First-principles data

1. Pd<sub>5</sub>NiGeSi<sub>2</sub> (#38): PBE theoretical band gap 0.00 eV
2. TaNbC2 (P-6m2), +1.5% biaxial strain in the (0001) plane: PBE theoretical band gap 0.00 eV